{"formula": "HgCd3Sb4S8Cl4", "sg": "Pm, No. 6", "xc": "PET-OMat-S+D3(BJ) (machine-learned potential)", "bulk elastic modulus [GPa]": 42}
{"formula": "Be-Cu-Zn compound Be4CuZn", "sg": "F-43m, No. 216", "xc": "MACE-MPA-0 (machine-learned potential)", "bulk elastic modulus [GPa]": 150}
{"formula": "Zr4Co4Bi3Sb", "sg": "P-43m", "xc": "PET-OMat-S (machine-learned potential)", "bulk elastic modulus [GPa]": 117}
{"formula": "VBi2SbO8", "sg": "P-1, No. 2", "xc": "SevenNet-0 (machine-learned potential)", "bulk elastic modulus [GPa]": 102}
{"formula": "MoO3", "sg": "Cmcm", "xc": "PBEsol", "bulk elastic modulus [GPa]": 111}
{"formula": "VNbO4 (vanadium niobium oxide)", "sg": "Imm2, No. 44", "xc": "PET-OMat-S (machine-learned potential)", "bulk elastic modulus [GPa]": 104}
{"formula": "platinum", "sg": "Fm-3m, No. 225", "expt.": "bulk modulus 280 GPa (isothermal)", "xc": "LDA", "bulk elastic modulus [GPa]": 312}
{"formula": "Zn8Se2Te5S", "sg": "Pm, No. 6", "xc": "Stillinger-Weber (force field)", "bulk elastic modulus [GPa]": 77}